First-principles data

Crystal  Method  Remark  Zero-point correction to the barrier to pass through the sheet from where it lands [eV]
single O atom on a pristine freestanding 1H-MoS₂ monolayer  r2SCAN+rVV10  bonds of the sheet break open  -0.01